Simulation summary

When In2O3 (space group #60) is calculated with GGA-PBE, the structural energy difference relative to the Pbca form is 8.00 meV per atom.

We ran PET-OMat-S (machine-learned potential) on CrCo2 (space group I4/mmm) and found that its formation energy is 0.09 eV per atom.